single B atom adsorbed on Pt(100) | r2SCAN+rVV10 | closest Pt separation at the energetically most favourable adsorption site 2.06 Å | adatom height at the lowest-energy site, relative to the outermost atom of the clean surface 0.44 Å | Bader charge at the lowest-energy site 0.58 e | magnitude of the adatom's Hirshfeld magnetic moment (spin only) at the lowest-energy site 0.00 Bohr magnetons